Calculated properties

| Formula | Space group | Case | Functional | Remark | Result |
|---|---|---|---|---|---|
| carborundum (SiC) | P63mc | knocked-on silicon atom, 4H polytype, PKA on one of the inequivalent sites with 4 C nearest neighbors, 192-atom supercell at 0 K, recoil toward a bonded neighbor about 3° off that bond axis, 3° from the closest bond direction, 109° from the c axis, impact parameter 0.1 Å with the C atom 1.9 Å ahead, single trajectory at a PKA energy of 22.6 eV | RPBE on r2SCAN geometries | not checked against measurements | maximum potential energy along the trajectory relative to the perfect crystal 17.00 eV |
| SiO2 | - | recoiling Si atom, α-quartz structure, bonded to 4 O, 180-atom cell at 0 K, kicked about 3° off the line of one of its bonds, away from that neighbour, 66° from pointing at a bonded neighbour, 68° from the c axis, on a line that passes 1.4 Å from the Si atom 4.7 Å ahead, one trajectory after a recoil of 39.1 eV | HSE06 on r2SCAN geometries | not checked against measurements | maximum potential energy along the trajectory relative to the perfect crystal 32.93 eV |
| elemental silicon (Si) | Fd-3m | knocked-on silicon atom, E_PKA = 18.8 eV, one run, T = 0 K, 144 atoms, CN = 4 (Si), initial velocity along [-0.49 -1 -0.87], 56° off the PKA→bonded neighbor vector, impact parameter b = 1.4 Å to Si 3.6 Å ahead | r2SCAN molecular dynamics | - | potential energy relative to the perfect crystal at 3.99 fs 1.01 eV; potential energy relative to the perfect crystal at 5 fs 1.44 eV; potential energy relative to the perfect crystal at 8.14 fs 2.75 eV; potential energy relative to the perfect crystal at 11.4 fs 3.67 eV; potential energy relative to the perfect crystal at 17.07 fs 4.84 eV; potential energy relative to the perfect crystal at 24.42 fs 7.73 eV |
| carbon (C) | Fd-3m | knocked-on carbon atom, 4-fold coordinated by C, 184 atoms in the cell, 0 K, knock-on direction ≈3° from [111] and 3° from an outward bond vector, C atom 1.5 Å ahead and 0.1 Å off that line, one run with recoil energy 35.7 eV | RPBE on r2SCAN geometries | not checked against measurements | maximum potential energy along the trajectory relative to the perfect crystal 27.54 eV |
| Si3N4 | - | recoiling N atom, β-Si3N4 structure, on a threefold axis, bonded to 3 Si, 182-atom cell at 0 K, kicked along [-0.73 0.22 0.51 1], 40° from pointing at a bonded neighbour, on a line that passes 0.4 Å from the Si atom 4.3 Å ahead, one trajectory after a recoil of 15.7 eV | r2SCAN molecular dynamics | - | potential energy relative to the perfect crystal at 25.98 fs 11.67 eV; potential energy relative to the perfect crystal at 40.13 fs 12.92 eV; potential energy relative to the perfect crystal at 59.14 fs 12.90 eV; potential energy relative to the perfect crystal at 88.28 fs 11.74 eV; potential energy relative to the perfect crystal at 129.88 fs 10.61 eV; potential energy relative to the perfect crystal at 196.11 fs 10.01 eV |
| germanium (Ge) | Fd-3m | knocked-on germanium atom, E_PKA = 27.1 eV, one run, T = 0 K, 144 atoms, CN = 4 (Ge), initial velocity along [0.69 1 -0.38], 54° off the PKA→bonded neighbor vector, impact parameter b = 1.3 Å to Ge 4.5 Å ahead | r2SCAN molecular dynamics | - | potential energy relative to the perfect crystal at 59.95 fs 10.30 eV; potential energy relative to the perfect crystal at 88.25 fs 13.74 eV; potential energy relative to the perfect crystal at 133.49 fs 17.55 eV; potential energy relative to the perfect crystal at 200.87 fs 20.75 eV; potential energy relative to the perfect crystal at 299.93 fs 15.93 eV; potential energy relative to the perfect crystal at 443.25 fs 14.35 eV |
| aluminium nitride (AlN) | P63mc | knocked-on aluminum atom, wurtzite structure, bonded to 4 N, 192-atom cell at 0 K, kicked along [-0.7 1 -0.3 0.12], 50° from pointing at a bonded neighbour, on a line that passes 0.8 Å from the Al atom 3.0 Å ahead, one trajectory after a recoil of 39.1 eV | HSE06 on r2SCAN geometries | not checked against measurements | maximum potential energy along the trajectory relative to the perfect crystal 29.05 eV |
| gallium monoarsenide (GaAs) | F-43m | knocked-on arsenic atom, single 27.1 eV recoil event in a 144-atom cell at 0 K, 4-fold Ga coordination, launched ~3° from [110] and 33° from the vector to a bonded neighbour, initial line of flight passing 0.2 Å from the As atom 4.0 Å ahead | RPBE on r2SCAN geometries | not checked against measurements | maximum potential energy along the trajectory relative to the perfect crystal 18.18 eV |
| HfO2 | - | recoiling O atom, monoclinic baddeleyite structure, axes a < b < c, β = 99°, bonded to 4 Hf, 192-atom cell at 0 K, kicked along [1 0.07 0.37], 61° from pointing at a bonded neighbour, on a line that passes 0.9 Å from the O atom 2.8 Å ahead, one trajectory after a recoil of 27.1 eV | PBEsol on r2SCAN geometries | not checked against measurements | maximum potential energy along the trajectory relative to the perfect crystal 19.65 eV |
| disilicon dinitride oxide (Si2N2O) | - | knocked-on oxygen atom, single 10.9 eV recoil event, 200-atom sinoite supercell with a > b > c at 0 K, struck atom 2-fold coordinated by Si, momentum along [-0.25 0.08 -1], at 75° to the direction of a bonded atom, initial line of flight passing 0.5 Å from the Si atom 4.8 Å ahead | PBEsol on r2SCAN geometries | not checked against measurements | maximum potential energy along the trajectory relative to the perfect crystal 8.42 eV |
| aluminum(III) oxide (Al2O3) | - | knocked-on oxygen atom, corundum phase, site bonded to 4 aluminum atoms, 190-atom box at 0 K, one simulation with 32.6 eV transferred to the atom, knock-on in the [1 -0.64 -0.36 -0.5] direction, 54° from head-on with a bonded neighbor, initial line of flight missing the oxygen atom 2.6 Å ahead by 0.7 Å | r2SCAN molecular dynamics | - | potential energy relative to the perfect crystal at 2.84 fs 2.37 eV; potential energy relative to the perfect crystal at 3.98 fs 4.36 eV; potential energy relative to the perfect crystal at 5.75 fs 7.91 eV; potential energy relative to the perfect crystal at 8.28 fs 12.42 eV; potential energy relative to the perfect crystal at 12.66 fs 14.99 eV; potential energy relative to the perfect crystal at 18.85 fs 15.48 eV |
| MgO | Fm-3m | recoiling Mg atom, bonded to 6 O, 184-atom cell at 0 K, kicked along [0.39 -0.47 -1], 32° from pointing at a bonded neighbour, on a line that passes 1.1 Å from the O atom 1.8 Å ahead, one trajectory after a recoil of 61.6 eV | PBEsol on r2SCAN geometries | not checked against measurements | maximum potential energy along the trajectory relative to the perfect crystal 42.46 eV |